First-principles data

Within r²SCAN, CdZn3W4O16 (P2) is found to have a ⟨d_NN⟩ (Cd site, 6-fold coordination) of 2.233 Å.
Within LDA, MgZn3O4 (R-3m) is found to have a volume of 9.2 Å³/atom.
Cd1 K2 Si1 Te4 (I-42m, no. 121) was studied in BEEF-vdW, where its calculated band-gap energy equals 1.15 eV.
Within r²SCAN, Cr2Mn3Al (P4/mmm) is found to have an a-axis lattice constant of 2.809 Å, a c-axis length of 8.530 Å, a ρ of 7.297 g/cm^3, a mean NN distance of 2.397 Å, a minimum distance from Al to its nearest neighbors of 2.533 Å and a maximum first-shell bond length around aluminum of 2.825 Å.